| formula | system | functional | d_Ni-C (central atom-ligand bond) [Å] | d_Ni-N (central atom-ligand bond) [Å] | IAO charge on the central Ni [e] | Bader charge of the central Ni atom [e] |
|---|---|---|---|---|---|---|
| gaseous NiMe2(tmeda) | tmeda: tetramethylethylenediamine | PBE0-D3(BJ) | 1.904 | 2.069 | 0.62 | 0.58 |